First-principles data

Q: What does transition-state theory on r2SCAN+rVV10 (no better than guessing on published processes) give for the initial uptake of (cyclopentadienyl)tris(dimethylamido)hafnium with no inhibitor on bare Cu(111) versus 4H-SiC(0001), with one OH on each top Si atom (gas-phase precursor at a pressure of 10 Pa) (remark: this method missed its lab check on sticking probabilities; first steps on ideal surfaces, not a film's selectivity; this approach missed its lab check on selectivity; uptake on Cu(111) may be too high; uptake on hydroxylated SiC may be too high)?
A: The decimal log of the ratio of uptake rates on Cu(111) and on OH-terminated SiC at 150 °C is 1.4, the decimal log of the ratio of uptake rates on Cu(111) and on OH-terminated SiC at 250 °C is 2.5 and the decimal log of the ratio of uptake rates on Cu(111) and on OH-terminated SiC at 350 °C is 2.6.